Simulation summary

In2GaTe2Se (#156); PET-OMAD-S (machine-learned potential); shear modulus (Hill average): 18.51 GPa; Young's modulus (Hill average): 49.10 GPa; elastic constant C11: 73.39 GPa; elastic constant C12: 35.74 GPa; elastic constant C13: 35.74 GPa; elastic constant C33: 64.18 GPa
In3AlO6 (#146), neutral In vacancy (site 1 of 3), 40 atoms per supercell; DFT-PBEsol; mean outward shift of the defect site's first shell of neighbours: 0.163 Å; largest shift of a host atom: 0.197 Å
TiMo6 (C2/m); DFT-PBEsol (remark: without LO-TO splitting); highest zone-center phonon: 275 cm-1
Zr2Sn2SeS7, nanosheet; PET-MAD-S 1.6 (machine-learned potential); energy of mixing from ZrSnS4 and ZrSnSe4 as such sheets: -4.729 meV/atom
BeGeAs2 (R3m), (11-20) surface, 3.8 Å film; DFT (LDA); mean distance to the nearest neighbour: 2.226 Å; distance between the film's outermost nuclei: 2.386 Å; shortest distance between two atoms: 2.165 Å
SiC (#119), neutral Si vacancy, biaxial ε∥ = +1% on (001), 32 atoms/cell; DFT-PBE; net spin moment of the cell: 2 μB; largest spin moment on one atom: 0.215 μB
RuRhAl2 (P4/mmm), Pd substituting for Rh, 1 in 8; DFT-PBE (remark: doubtful); density of states within about 0.4 eV of the Fermi level: 0.358 states/eV per atom
ZrTiInN (#187); DFT-PBE; calculated band gap: 0.00 eV